bare wurtzite ZnO(10-10), ordered monolayer of the alcohol C4H10O (R-OH → RO* + H*, R = butyl, H* on a surface anion), 2.98 molecules per nm², 1 per cell; rev-vdW-DF2 (remark: this kind of calculation missed its lab check; such tilts were far too large); angle between the chain axis and the surface normal 74 deg
(111) face of bare iridium, ordered monolayer of the alcohol C18H38O (R-OH → RO* + ½ H2, R = octadecyl), 3.93 molecules per nm², 1 per cell; rev-vdW-DF2 (remark: this kind of calculation missed its lab check; such tilts were far too large); angle between the chain axis and the surface normal 47 deg
H-passivated diamond(111) surface, with every outermost C atom capped by one H, ordered monolayer of the alkene C10H20 (C-H* + R-CH=CH2 → C-CH2CH2R*, R = octyl), 4.56 molecules per nm², 1 per cell; rev-vdW-DF2 (remark: this kind of calculation missed its lab check; such tilts were far too large); angle between the chain axis and the surface normal 39 deg
bare Ni(111), ordered monolayer of the thiol C12H23F3S (R-SH → RS* + ½ H2, R = 12,12,12-trifluorododecyl), 3.21 molecules per nm², 1 per cell; rev-vdW-DF2 (remark: this kind of calculation missed its lab check; such tilts were far too large); angle between the chain axis and the surface normal 56 deg
bare tetragonal SrTiO3(001), TiO2-ended, ordered monolayer of the phosphonic acid C10H6F17O3P (R-PO(OH)2 → RPO3H* + H*, R = 1H,1H,2H,2H-perfluorodecyl, H* on a surface anion), 1.65 molecules per nm², 1 per cell; rev-vdW-DF2 (remark: this kind of calculation missed its lab check; such tilts were far too large); angle between the chain axis and the surface normal 65 deg
clean rutile SnO2 (110) surface, ordered monolayer of the phosphonic acid C12H27O3P (R-PO(OH)2 → RPO3H* + H*, R = dodecyl, H* on a surface anion), 2.33 molecules per nm², 1 per cell; rev-vdW-DF2 (remark: this kind of calculation missed its lab check; sensitive to the slab's thickness; such tilts were far too large; protons moved, so the layer isn't quite the equation's product); angle between the chain axis and the surface normal 65 deg
bare TiN(100) surface, ordered monolayer of the amine C10H6F17N (R-NH2 → RNH2*, R = 1H,1H,2H,2H-perfluorodecyl), 2.8 molecules per nm², 1 per cell; rev-vdW-DF2 (remark: this kind of calculation missed its lab check; such tilts were far too large); angle between the chain axis and the surface normal 46 deg
(111) face of bare platinum, ordered monolayer of the alcohol C4H10O (R-OH → RO* + ½ H2, R = butyl), 3.75 molecules per nm², 1 per cell; rev-vdW-DF2 (remark: this kind of calculation missed its lab check; such tilts were far too large); angle between the chain axis and the surface normal 63 deg
(0001) face of bare rhenium, ordered monolayer of the thiol C10H5F17S (R-SH → RS* + ½ H2, R = 1H,1H,2H,2H-perfluorodecyl), 3.81 molecules per nm², 1 per cell; rev-vdW-DF2 (remark: this kind of calculation missed its lab check; such tilts were far too large); angle between the chain axis and the surface normal 13 deg